First-principles data

## ordered In0.125Al0.875N in Cm, No. 8, H_N, ordered alloy, Wyckoff position 4b coordinated by 3 Al and 1 In atoms at 1.92 Å on average
HSE06 results
shortest H–In separation, defect charge +2: 1.97 Å
off-center displacement of H (charge state +2): 0.10 Å
shortest H–Al separation, defect charge 0: 1.66 Å
off-center displacement of H (charge state 0): 1.32 Å